{"compound": "Pb4SeSnTe4(100) surface", "space_group": "Imm2, No. 44", "system": "6.9 Å slab", "method": "CHGNet 0.3.0 (machine-learned potential)", "surface energy γ [J m⁻²]": 0.19}
{"compound": "copper germanium selenide (Cu2GeSe3)", "space_group": "Cm, No. 8", "system": "Sb at the Ge position, 1 out of 5", "method": "DFT (PBE)", "unit cell dimension a [angstrom]": 6.938, "b-axis lattice constant [angstrom]": 11.89, "unit-cell parameter c [angstrom]": 4.114, "⟨d⟩ from the doped site to its 4 NNs [angstrom]": 2.730, "change in average atomic volume [%]": 1.754}
{"compound": "AsGa2P", "space_group": "P3m1, No. 156", "method": "GFN1-xTB (tight binding)", "volume [A^3/atom]": 23.2}
{"compound": "C2SiTi(10-10) surface", "space_group": "P63mc, No. 186", "system": "14.0 Å slab", "method": "DFT (PBEsol)", "average nearest-neighbor distance ⟨d_NN⟩ [angstrom]": 1.900, "distance between the top and bottom atomic planes of the slab [angstrom]": 13.21, "separation of the closest pair of atoms [angstrom]": 1.784}
{"compound": "argutite (germanium oxide)", "system": "(100) slab, 13.3 Å slab", "method": "PBE+D3(BJ)", "remark": "doubtful: it includes the strain energy of another functional's geometry", "surface energy γ [J m⁻²]": 1.16}
{"compound": "O4RuW(100) surface", "space_group": "Cmmm, No. 65", "system": "10.1 Å slab", "method": "DFT (PBE)", "D(E) averaged from about 0.2 eV below to about 0.2 eV above E_F [states/eV per atom]": 0.582}
{"compound": "HfO8Zr3", "space_group": "Immm, No. 71", "system": "neutral O vacancy (site 1 of 3), 24-atom cell, chemical potentials of the pure elements", "method": "DFT (PBE)", "formation energy [eV]": 6.76}
{"compound": "As2C2Te", "space_group": "P-3m1, No. 164", "system": "neutral C vacancy, 35-atom cell, chemical potentials of the pure elements", "method": "DFT-LDA", "remark": "doubtful: it includes the strain energy of another functional's geometry", "formation energy [eV]": -1.58}
{"compound": "PAsO4", "space_group": "Pnma", "method": "HSE06@PBE", "computed minimum direct band gap [eV]": 6.511}
{"compound": "D023 zirconium trialuminide(100) surface", "space_group": "I4/mmm, No. 139", "system": "10.0 Å slab", "method": "DFT (PBE)", "D(E) averaged from about 0.2 eV below to about 0.2 eV above E_F [states/eV per atom]": 0.448}
{"compound": "PtSSe2SiTe", "space_group": "Cm, No. 8", "system": "two-dimensional crystal, thickness of 2 layers", "method": "DFT (PBE)", "remark": "doubtful: it includes the strain energy of another functional's geometry", "energy of cleavage [J m⁻²]": -0.09}
{"compound": "Ag8OS3", "space_group": "F-43m, No. 216", "method": "r2SCAN+D3(BJ)-ATM", "electron effective mass [mₑ]": 0.39}
{"compound": "HfO8TiZr2", "space_group": "Pmm2, No. 25", "method": "r2SCAN+D3(BJ)-ATM", "remark": "doubtful: it includes the strain energy of another functional's geometry", "energy relative to the composition-weighted average of HfZr3O8 and HfTi3O8 in their P-4m2 forms [meV atom⁻¹]": 27.16}
{"compound": "PtS2Se2Sn", "space_group": "C2/m, No. 12", "system": "two-dimensional crystal, thickness of 2 layers", "method": "DFT (PBE)", "E_vac − E_VBM [eV]": 5.35}
{"compound": "Ge3Si5W4", "space_group": "Amm2, No. 38", "system": "neutral W vacancy (next to 6 Ge and 4 Si), 24-atom cell, chemical potentials of the pure elements", "method": "DFT (PBEsol)", "formation energy [eV]": 2.63}
{"compound": "Ni2Pt", "space_group": "P-3m1, No. 164", "system": "-3% biaxial strain in the (0001) plane ({111} of the parent cubic lattice)", "method": "DFT-LDA", "D(E) averaged from about 0.4 eV below to about 0.4 eV above E_F [states/eV per atom]": 1.450, "spin polarization near the Fermi level [%]": -57.38, "largest local magnetic moment (spin contribution) [μ_B]": 0.693}